r²SCAN predicts that HfZnAl (011) (space group No. 74) has a r2SCAN-calculated energy of nondissociative adsorption of CO2 of -2.52 eV.

r2SCAN+rVV10 predicts that Ho3CoO6 (110) (space group No. 36) (remark: 4f levels left out) has an EA (semi-local DFT) of 3.79 eV and a semilocal ionization energy of 4.75 eV.